Computed values

## Sc2Co5SnB2 (space group P4/mbm)
r2SCAN results
magnetic moment: 0.06 Bohr magnetons per atom

## CrCl3·6H2O (space group R-3c, no. 167)
r²SCAN+U+rVV10 results
mh* (ab plane): 19 mₑ
mh* (∥ c): 2.1 mₑ

## AcAg2BSe4 (space group I222, no. 23)
r2SCAN results
formation energy: -0.86 eV per atom

## MnS5F (space group P1, no. 1)
r²SCAN+rVV10 results
magnetic moment: 0.00 Bohr magnetons per atom

## CeZnN2 (space group R-3m, no. 166)
HSE06 results
calculated band gap: 2.50 eV

## LiAuBr2 (space group R-3m)
r²SCAN with spin–orbit coupling results
spin splitting of the valence band: 0.00 meV
spin-splitting coefficient αVB: 0.00 eV Å
spin-splitting energy ΔE (CB): 0.00 meV
SOC-induced spin-splitting parameter α (conduction band): 0.00 eV Å

## La2AgSn (space group P4/mmm)
r2SCAN results
plasma frequency: 3.16 eV
root mean square (RMS) electron velocity on the Fermi surface: 4.00 ×10⁵ m/s
bulk resistivity × electron mean free path: 21.8 ×10⁻¹⁶ Ω m²
plasma frequency along the direction where it is lowest: 2.88 eV
maximum plasma energy ħω_p: 3.29 eV
ρ × λ (best axis): 20.4 ×10⁻¹⁶ Ω m²

## HfTiFe2 (space group P4/mmm)
r2SCAN results
reflectance at 450 nm: 58 %
reflectance at 550 nm: 56 %
reflectance at 633 nm: 57 %
reflectance at 650 nm: 56 %